{"formula": "wurtzite Al0.67Sc0.33N with germanium substituted on 6.25% of cation sites and a compensating cation-vacancy concentration of 2.08% of cation sites", "case": "fully relaxed, single Al28Sc16Ge3N48 SQS", "xc": "r2SCAN+rVV10", "ECN(Al)": 4.0, "mean bond length at Al sites [Å]": 1.905, "ECN(Sc)": 4.0, "mean bond length at Sc sites [Å]": 2.079, "ECN(Ge)": 3.9, "mean bond length at Ge sites [Å]": 1.875}
{"formula": "Gd-doped wurtzite AlN with Gd on 16.7% of cation sites", "case": "(0001)-oriented film at +1% biaxial strain, single Al40Gd8N48 special quasirandom structure", "xc": "r2SCAN+rVV10", "ECN(Al)": 3.9, "mean bond length at Al sites [Å]": 1.917, "ECN(Gd)": 4.1, "mean bond length at Gd sites [Å]": 2.249, "ECN(N)": 3.6, "mean bond length at N sites [Å]": 1.933}
{"formula": "wurtzite-structure AlN containing 12.5 at.% calcium and 12.5 at.% germanium relative to total cations", "case": "fully relaxed, single Al36Ca6Ge6N48 SQS", "xc": "r2SCAN+rVV10", "ECN(Al)": 3.9, "mean bond length at Al sites [Å]": 1.896, "ECN(Ge)": 3.9, "mean bond length at Ge sites [Å]": 1.884, "ECN(Ca)": 4.0, "mean bond length at Ca sites [Å]": 2.242}
{"formula": "polar orthorhombic ZrO2 whose cation sites are 6.25% Al and 6.25% Sc, with 3.12% of the O sites vacant to compensate", "case": "fully relaxed, single Zr28Al2Sc2O62 SQS", "xc": "r2SCAN+rVV10", "remark": "a more distorted form of the stress-free polar phase is lower", "ECN(Al)": 4.8, "mean bond length at Al sites [Å]": 1.882, "ECN(Zr)": 6.4, "mean bond length at Zr sites [Å]": 2.133, "ECN(Sc)": 6.5, "mean bond length at Sc sites [Å]": 2.137}
{"formula": "sphalerite-structure Al0.75Sc0.25N:Ga (8.33 at.% of cations)", "case": "fully relaxed, single Al32Sc12Ga4N48 SQS", "xc": "r2SCAN+rVV10", "ECN(Al)": 4.0, "mean bond length at Al sites [Å]": 1.907, "ECN(Sc)": 4.0, "mean bond length at Sc sites [Å]": 2.065, "ECN(Ga)": 4.0, "mean bond length at Ga sites [Å]": 1.958}
{"formula": "Ca+Si co-substituted AlN in the zinc blende structure (cation site fractions: Ca 25%, Si 25%)", "case": "fully relaxed, single Al24Ca12Si12N48 SQS", "xc": "r2SCAN+rVV10", "ECN(Al)": 3.7, "mean bond length at Al sites [Å]": 1.898, "ECN(Si)": 3.7, "mean bond length at Si sites [Å]": 1.772, "ECN(Ca)": 3.9, "mean bond length at Ca sites [Å]": 2.246}
{"formula": "rock salt AlN with Mg on 8.33% of the cation sites and Ti on 8.33% of the cation sites", "case": "stress-free, one quasi-random Al40Mg4Ti4N48 cell", "xc": "r2SCAN+rVV10", "ECN(Al)": 6.0, "mean bond length at Al sites [Å]": 2.028, "ECN(Ti)": 5.9, "mean bond length at Ti sites [Å]": 2.045, "ECN(Mg)": 6.0, "mean bond length at Mg sites [Å]": 2.111}
{"formula": "wurtzite Al0.67Sc0.33N with Zn on 6.25% of the cation sites and compensating vacancies on 2.08% of the N sites", "case": "stress-free, one quasi-random Al29Sc16Zn3N47 cell", "xc": "r2SCAN+rVV10", "ECN(Al)": 3.9, "mean bond length at Al sites [Å]": 1.903, "ECN(Sc)": 3.9, "mean bond length at Sc sites [Å]": 2.074, "ECN(Zn)": 3.4, "mean bond length at Zn sites [Å]": 1.998}
{"formula": "Zn-V co-doped h-BN-like AlN (33.3% Zn, 16.7% V of cation sites), constrained to be planar", "case": "fully relaxed, single Al24Zn16V8N48 SQS", "xc": "r2SCAN+rVV10", "ECN(Al)": 4.3, "mean bond length at Al sites [Å]": 1.934, "ECN(V)": 4.0, "mean bond length at V sites [Å]": 1.873, "ECN(Zn)": 4.2, "mean bond length at Zn sites [Å]": 2.033}
{"formula": "wurtzite AlN with Mg on 12.5% of the cation sites and Ge on 12.5% of the cation sites", "case": "stress-free, one quasi-random Al36Mg6Ge6N48 cell", "xc": "r2SCAN+rVV10", "ECN(Al)": 3.9, "mean bond length at Al sites [Å]": 1.888, "ECN(Ge)": 3.9, "mean bond length at Ge sites [Å]": 1.875, "ECN(Mg)": 3.9, "mean bond length at Mg sites [Å]": 2.033}
{"formula": "layered hexagonal Al0.75Sc0.25N alloyed with Gd (4.17% of the cation sublattice), flat layers imposed", "case": "fully relaxed, single Al34Sc12Gd2N48 SQS", "xc": "r2SCAN+rVV10", "ECN(Al)": 4.4, "mean bond length at Al sites [Å]": 1.972, "ECN(Sc)": 4.8, "mean bond length at Sc sites [Å]": 2.109, "ECN(Gd)": 4.9, "mean bond length at Gd sites [Å]": 2.226}
{"formula": "wurtzite AlN with Dy on 4.17% of the cation sites", "case": "stress-free, one quasi-random Al46Dy2N48 cell", "xc": "r2SCAN+rVV10", "ECN(Al)": 4.0, "mean bond length at Al sites [Å]": 1.894, "ECN(Dy)": 4.0, "mean bond length at Dy sites [Å]": 2.183, "ECN(N)": 3.9, "mean bond length at N sites [Å]": 1.897}